Ag_3 supported on β-Si₃N₄ (101̄0) with 4.5 NH₂ per nm² and 4.5 NH per nm², energetically best mounded or standing shape by r2SCAN+rVV10 (remark: may include a change of the surface itself) => minimum intra-cluster Ag-Ag bond length 2.59 angstrom, minimum distance to surface N atoms 2.26 angstrom, Bader net charge on the supported cluster (positive = electron-deficient) -0.11 e, cluster net spin magnetic moment from Hirshfeld analysis 0.8 μB, cluster–support adhesion energy, E_adh (gas-phase cluster fixed in the adsorbed geometry as reference, positive for binding) 2.01 eV